First-principles data

[r2SCAN+rVV10] bare Co(0001), Hf atom (bonded to 4 I, and to 3 Co of the surface) of intact adsorbed HfI4, coverage 1.19 per nm²: shortest Hf–I bond length = 2.93 Å, d_max(Hf–I) = 3.05 Å, shortest Hf–Co bond length to the surface = 2.31 Å, longest Hf–Co bond length to the surface = 2.75 Å, vertical distance above the highest heavy atom of the adsorbate-free surface = 2.0 Å